Formula, Symmetry, System, Method, Remark, Result, measured
Mg2BiPO6, "Cmcm, no. 63", "substitutional Ge on the Bi site, 1 of 4 replaced", GW (G0W0 from r2SCAN), -, calculated maximum bandgap in the neighbourhood of the Fermi energy 3.385 eV; calculated gap between the highest occupied and lowest unoccupied levels 3.385 eV, -
RbK4F5, -, "(110) film, thickness ≈ 11 Å, indexed as {321} in the underlying cubic cell", DFT (LDA), -, E_vac − E_CBM 1.30 eV, -
VNi2Si3, R3m, "neutral Si-on-Ni antisite (next to 5 Si and 3 V), 24-atom cell, from the pure elements", DFT-PBEsol, -, defect formation enthalpy ΔHf 1.85 eV, -
VSn2S6, R-3, -, rVV10, -, bulk modulus K 41 GPa, -
Zr5C4N, C2/m, "neutral C vacancy (site 2 of 2), 30-atom cell, from the pure elements", SOGGA, doubtful: it includes the strain energy of another functional's geometry, defect formation enthalpy ΔHf 0.95 eV, -
Ag5Al3 (11-20), "R3m, no. 160", 7.3 Å slab, hybrid DFT (HSE06), -, density of states within about 0.2 eV of the Fermi energy 0.266 states/eV per atom, -
Cd2Hg2STe3, "Cm, no. 8", -, hybrid DFT (HSE06), -, calculated lowest direct bandgap 0.309 eV, -
Hf2TiN2, "C2/m, no. 12", "substitutional C on the N site (next to 5 Hf and 1 Ti), 1 of 12 replaced", rev-vdW-DF2, -, density of states within about 0.4 eV of the Fermi energy 0.447 states/eV per atom, -
K3VO4 (100), "I-42m, no. 121", 13.9 Å slab, BLYP, doubtful: it includes the strain energy of another functional's geometry, specific surface energy 0.40 J/m^2, -
Sc8CuC4, "P-1, no. 2", "substitutional Hf on the Sc site (site 1 of 2), 1 of 16 replaced", PET-OMat-S (machine-learned potential), -, substitution energy -0.22 eV, -
MgRuO4 (001), "P2/c, no. 13", 10.1 Å slab, DFT (r2SCAN), -, ⟨dNN⟩ 1.846 Å; vertical distance between the film's topmost and bottommost nuclei 9.327 Å; closest atom–atom distance 1.743 Å, -
V3B4, "Immm, no. 71", -, DFT-PBEsol, -, E_f -0.88 eV/atom, formation enthalpy = -486.6 kJ/mol (298 K)